Simulation summary

- Ga7AlN6P2 in P3m1, sulfur atom occupying a phosphorus lattice site (SP) (next to 1 Al and 3 Ga), sublattice concentration 1/8: GGA-PBEsol density of states within about 0.4 eV of the Fermi level 0.079 states/eV per atom
- La3Rh2CuIn3(10-10) in P-62m, 13.0 Å thick: GGA-PBEsol (remark: doubtful) density of states within about 0.2 eV of the Fermi level 0.591 states/eV per atom
- Hf6RuIn2 in P-62m, zinc atom occupying an indium lattice site (ZnIn), sublattice concentration 1/6: r²SCAN+SOC (remark: doubtful: it includes the strain energy of another functional's geometry) substitution energy 0.48 eV
- MnPbTeO6(11-20) in P312, 7.7 Å thick: r²SCAN+rVV10 (remark: not the ground state) electron affinity 5.12 eV